First-principles data

Q: What does DFT (r2SCAN) give for the (100) surface of NaO2Cl [C2/c] (5.8 Å film)?
A: The VBM depth below vacuum is 5.53 eV.

Q: What does vdW-DF3-opt1 give for the (010) facet of MgZn2O3 [Pmn2_1] (9.6 Å thin film)?
A: The VBM depth below vacuum is 5.24 eV.

Q: What does MGGAC give for a two-dimensional (2D) nanosheet of ThSe2Cl2 [C2/m] (3L)?
A: The VBM depth below vacuum is 6.39 eV.

Task: estimate the BLYP result for the (010) surface of Mg2AgInSe4 [Cm] (10.6 Å film).
Answer: VBM depth below vacuum 4.97 eV

Task: estimate the SCAN+rVV10 result for the (100) facet of HgGeSe [P2_1/m] (7.9 Å thin film).
Answer: VBM depth below vacuum 4.80 eV

Task: estimate the rVV10 result for a sheet of CoTeI [C2/m] (1 layer).
Answer: VBM depth below vacuum 5.08 eV

Q: What does vdW-DF-C09 give for the (010) surface of KGeF2Cl [P21/m] (11.7 Å film)?
A: The VBM depth below vacuum is 6.08 eV.

Q: What does DFT (r2SCAN) give for the (001) surface of Ba2PN3 [P-1] (18.8 Å film)?
A: The VBM depth below vacuum is 3.23 eV.